Computed values

SbNbTe4, ultrathin sheet, uniaxially strained in-plane by +3%, normal to a shortest lattice vector by DFT (PBEsol) => in-plane lateral strain -0.826 %
NbWS2Se2, ultrathin sheet, uniaxial strain of -1% parallel to the shortest primitive vector by DFT (PBEsol) => in-plane lateral strain 0.247 %